Computed values

Within r2SCANh, orthorhombic Ga₂Se₃ (Imm2) is found to have a formation energy per atom of -0.7 eV per atom. In the lab, Ga2Se3 (phase not stated) shows a formation enthalpy of -405.85 kJ/mol (298 K).

Within DFT (r2SCAN), TaSn (R-3m) is found to have a formation energy per atom of 0.0 eV per atom.